When Ca2TiGeO6 in P21/c is calculated with HSE06, the calculated energy gap is 4.8 eV.
When the zinc beryllium telluride ZnBeTe₂ in #115 is calculated with G0W0 with spin-orbit coupling, the calculated energy gap is 2.7 eV.
When GdSiSe₃ in #14 is calculated with HSE06, the calculated energy gap is 2.6 eV.
When ordered LiTa₀.₅Nb₀.₅O₂ in #187 is calculated with HSE06, the calculated energy gap is 2.2 eV.
We ran r2SCAN+rVV10 on the copper magnesium indium telluride CuMg₂InTe₄ in #82 and found that its calculated energy gap is 1.3 eV.
When half-Heusler ZrIrAs is calculated with r2SCAN, the calculated energy gap is 0.7 eV.
We ran r2SCAN on KCa2La2Fe2TiSbO12 in P21 and found that its calculated energy gap is 0.4 eV.
When Nb2O5 in P42/m is calculated with r2SCAN, the calculated energy gap is 2.5 eV. In the lab, Nb2O5 (phase not stated) shows a band gap of 3.49 eV (approximate).
When La₁₅Cu₁₆InO₁₆S₁₆ in #107 is calculated with HSE06, the calculated energy gap is 1.6 eV.
We ran HSE06 on sodium bismuthate in #167 and found that its calculated energy gap is 2.6 eV. In experiments on NaBiO3 (R-3), the band gap is 2.62 eV.
When Si₇C₆ in #17 is calculated with r2SCAN, the calculated energy gap is 1.4 eV.
We ran HSE06 on Ge2(SO3)(SeO3)3 in R-3 and found that its calculated energy gap is 4.7 eV.
We ran HSE06 on intermetallic NbFeRuAl in #216 and found that its calculated energy gap is 0.8 eV.
When CsGaSb2 in P42/mnm is calculated with HSE06, the calculated energy gap is 1.6 eV.
We ran HSE06 on TlCa₅Ge₉O₂₄ in #1 and found that its calculated energy gap is 1.7 eV.
We ran r2SCAN on the nickel indium tin oxide Ni₄In₃SnO₁₂ in #146 and found that its calculated energy gap is 0.5 eV.
When Ta₆Nb₂C₅As₄ in #10 is calculated with r2SCAN, the calculated energy gap is 0.0 eV.
When the zinc gallium sulfide Zn₂Ga₂S₅ in #5 is calculated with HSE06, the calculated energy gap is 3.3 eV.
When the barium vanadium nitride Ba₄VN₄ in #2 is calculated with HSE06, the calculated energy gap is 0.4 eV.
We ran HSE06 on Cu3VTe4 in P3m1 and found that its calculated energy gap is 0.0 eV.
We ran HSE06 on the barium zinc germanide Ba₄Zn₄Ge₁₉ in #146 and found that its calculated energy gap is 0.5 eV.
We ran DD-r2SCANH with spin-orbit coupling on Ba₇I₂F₁₂ in #174 and found that its calculated energy gap is 7.3 eV.
We ran r2SCANh on Ag₁₆Hg₇PdGe₈S₃₂ in #1 and found that its calculated energy gap is 1.0 eV.
When LaBN2 in P-1 is calculated with DD-RSH-CAM with spin-orbit coupling, the calculated energy gap is 3.6 eV.